Computed values

Calculations on barium zirconium sulfide in R-3c, #167 with r2SCAN+D3(BJ)-ATM (remark: doubtful) yield a hole effective mass (harmonic mean over directions) of 0.368 mₑ.

With TASK, we obtain for PbLi2Se2 in P-3m1, #164 a hole effective mass (harmonic mean over directions) of 0.550 mₑ.

With DFT-LDA, we obtain for Zn4MgTe5 in I-4, #82 a hole effective mass (harmonic mean over directions) of 0.207 mₑ.

Calculations on Zn2SnTe2Se2 in P2 with HSE yield a hole effective mass (harmonic mean over directions) of 0.261 mₑ and an energy relative to the composition-weighted average of Zn2SnSe4 and Zn2SnTe4 in their P-42m forms of 15.92 meV/atom.

With GGA-PBEsol, we obtain for Al6GaP4As3 in R3m, #160 a hole effective mass (harmonic mean over directions) of 0.327 mₑ, a Voigt–Reuss–Hill shear modulus of 43.66 GPa, a Hill Young's modulus EH of 110.8 GPa, an elastic stiffness constant C11 of 146.5 GPa and an elastic stiffness constant C12 of 50.81 GPa.

With GGA-PBEsol, we obtain for AlKC2O6 in R-3, #148 (remark: doubtful) a hole effective mass (harmonic mean over directions) of 3.930 mₑ.

Calculations on CdScRbBr6 in P312, #149 with r²SCAN (remark: doubtful) yield a hole effective mass (harmonic mean over directions) of 3.799 mₑ.

With DFT-LDA, we obtain for AgCuBeSiS4 in I-4, #82 a hole effective mass (harmonic mean over directions) of 0.474 mₑ and an energy relative to the composition-weighted average of BeCu2SiS4 and BeAg2SiS4 in their I-42m forms of 16.88 meV/atom.

Calculations on InScN2 in C2/m, #12 with GGA-PBEsol (remark: doubtful) yield a hole effective mass (harmonic mean over directions) of 0.597 mₑ.

With r²SCAN, we obtain for PtSn2S3Se3 in Cm, #8 a hole effective mass (harmonic mean over directions) of 0.659 mₑ.

Calculations on K2AsBr5 in C2 with DFT-LDA (remark: doubtful) yield a hole effective mass (harmonic mean over directions) of 1.809 mₑ.

Calculations on K2Li2PbO4 in C2/m with TASK (remark: doubtful) yield a hole effective mass (harmonic mean over directions) of 2.080 mₑ.

With mBEEF, we obtain for RbKCdTe2 in I-4m2 a hole effective mass (harmonic mean over directions) of 0.763 mₑ.

With GGA-PBEsol, we obtain for Lu2NSeF in C2/m a hole effective mass (harmonic mean over directions) of 0.550 mₑ, a Voigt–Reuss–Hill shear modulus of 42.54 GPa, a Hill Young's modulus EH of 108.7 GPa, a highest Γ-point phonon frequency of the simulation cell of 628.7 cm^-1, a νH of 0.277 and a vL (polycrystal) of 3.912 km/s.

Calculations on AlGa2InAsSb3 in Cm, #8 with HSE yield a hole effective mass (harmonic mean over directions) of 0.117 mₑ and an energy relative to the composition-weighted average of Ga3AlAsSb3 and In3AlAsSb3 in their Cm forms of -11.36 meV/atom.

With N12, we obtain for ZnCsRbO2 in I4mm, #107 (remark: doubtful) a hole effective mass (harmonic mean over directions) of 2.110 mₑ.